| formula | space group | case | method | result |
|---|---|---|---|---|
| Hf₂Mn₄VW | R-3m, No. 166 | - | PET-OMat-S (machine-learned potential) | formation energy from the elements -0.16 eV atom⁻¹ |
| zirconium disulfide (ZrS₂) | - | two-dimensional structure, isotropic in-plane strain of +1% | PBE0@PBE | calculated smallest direct gap 3.544 eV |